Calculated properties

r2SCAN+U run on AlRhNpO6 [P4_2nm, #102] finished: average QTAIM atomic volume of Al = 3.3 Å^3, average QTAIM atomic volume of Rh = 11.6 Å^3, average QTAIM atomic volume of Np = 13.8 Å^3, average QTAIM atomic volume of O = 11.9 Å^3
r2SCAN run on Ba2SrAl2Sn2 [Immm, #71] finished: average QTAIM atomic volume of Ba = 32.9 Å^3, average QTAIM atomic volume of Sr = 22.9 Å^3, average QTAIM atomic volume of Al = 23.5 Å^3, average QTAIM atomic volume of Sn = 51.4 Å^3
r2SCAN+rVV10 run on (NH4)2SrFe(CN)6·2H2O [C2/c] finished: average QTAIM atomic volume of Sr = 17.2 Å^3, average QTAIM atomic volume of Fe = 7.8 Å^3, average QTAIM atomic volume of C = 10.3 Å^3, average QTAIM atomic volume of O = 19.0 Å^3, average QTAIM atomic volume of N = 19.2 Å^3, average QTAIM atomic volume of H = 2.6 Å^3
r2SCAN+rVV10 run on La5GeSe4 [I4/m, #87] finished: average QTAIM atomic volume of La = 23.6 Å^3, average QTAIM atomic volume of Ge = 36.1 Å^3, average QTAIM atomic volume of Se = 33.2 Å^3